Calculated properties

At the r2SCAN+rVV10 level, the band of the Si-O stretch of OH bonded to Si (the lower in wavenumber of 2 such; 2 modes per cell) at the reacting site after the step O-Ru(C5H5)* + HCOOH → O-Ru(O2CH)* + CpH (earlier: RuCp2 binds at O-H and loses Cp as CpH) on α-cristobalite SiO₂(101) slab bearing 4.9 single silanols (≡Si-OH) per square nanometer of surface (supercell cross-section 1.6 nm²) (remark: such values missed their lab check in r2SCAN+rVV10; the product may have lower forms) shows a minimum harmonic wavenumber among the band's modes of 910 cm-1 and a highest harmonic frequency in the band of 935 cm-1. At the r2SCAN+rVV10 level, the band of the twist of NH2 bonded to two Hf (mixed with the wag of NH2 bonded to two Hf; 3 modes per cell) at the reacting site before the step N-H* + HfCl4 → N-HfCl3* + HCl on aminated monoclinic HfO₂(001) with 3.8 bridging NH₂ and 3.8 bridging OH per square nanometre (supercell cross-section 1.1 nm²) (remark: such values missed their lab check in r2SCAN+rVV10) shows a minimum harmonic wavenumber among the band's modes of 682 cm-1 and a highest harmonic frequency in the band of 692 cm-1. According to r2SCAN+rVV10, the band of the bend of GeH bonded to three Ge (2 modes per cell) beside the reacting site before the step SiH2Cl2(g) → SiHCl2* + H* (at two bonded surface atoms (bare Ge and bare Ge)) on otherwise H-covered Ge(110) (1.4 nm² cell) has a minimum harmonic wavenumber among the band's modes of 566 cm-1 and a highest harmonic frequency in the band of 580 cm-1. According to r2SCAN+rVV10, the band of the rock of CH3 bonded to N (mixed with the antisymmetric N-C stretch of CH3 bonded to N; the 2nd highest in wavenumber of 4 such; 13 modes per cell) at the reacting site after the step Ta(NMe2)5 → Ta(NMe2)4* + NMe2* on pristine Ru(0001) slab (supercell cross-section 1.0 nm²) (remark: such values missed their lab check in r2SCAN+rVV10; the product may have lower forms) has a minimum harmonic wavenumber among the band's modes of 1063 cm-1 and a highest harmonic frequency in the band of 1140 cm-1. At the r2SCAN+rVV10 level, the band of the scissor of NH2 bonded to Hf and Si (3 modes per cell) at the reacting site after the step N-H* + HfBr4 → N-HfBr3* + HBr on β-phase Si₃N₄ (0001) surface with areal densities of 6.0 NH₂/nm² and 6.0 NH/nm² (supercell cross-section 1.5 nm²) (remark: such values missed their lab check in r2SCAN+rVV10; the product may have lower forms) shows a minimum harmonic wavenumber among the band's modes of 1539 cm-1, a highest harmonic frequency in the band of 1563 cm-1, an ω_harm for an E-field along the surface normal of 1557 cm-1 and an infrared absorption wavenumber (harmonic approx., in-plane field) of 1549 cm-1. At the r2SCAN+rVV10 level, the band of the rock of CH3 bonded to O (mixed with the O-C stretch of CH3 bonded to O; 7 modes per cell) at the reacting site after the step Si-H* + Hf(OMe)4 → Si-Hf(OMe)3* + MeOH on Si(100)-(2×1)-H phase with all dimers doubly occupied as H–Si–Si–H (supercell cross-section 1.2 nm²) (remark: the product may have lower forms) shows a minimum harmonic wavenumber among the band's modes of 1172 cm-1 and a highest harmonic frequency in the band of 1181 cm-1.